First-principles data

[PBE0-D3(BJ)/SMD//B3LYP-D4] the aqueous cleavage of the Si-Si bond of Si(SiH3)2(OH)-SiH3 (a cluster model of silicon) by HF, 3 further explicit waters, etchant at 1 mol/L, associative path (remark: this method missed its lab check; the change with temperature is unreliable): log₁₀(k_TST/s⁻¹) per bond (80 °C, [etchant] = 1 M) = -2.9
[HSE06 on r²SCAN geometries] As-doped 3C-SiC (F-43m) with 3.12% of the C sites substituted (1.5×10²¹ cm⁻³), periodic array of neutral dopants, at the undoped r2SCAN lattice, no spin-orbit coupling (remark: not checked against measurements): conduction band edge shift ΔE_c on doping (lowest split level) = -0.470 eV, spectral weight of the lowest CBM-derived level = 33 %, doping-induced shift of the second-lowest level of the split conduction band edge = 0.015 eV, spectral weight of the second-lowest level formed by splitting of the conduction band edge E_c = 66 %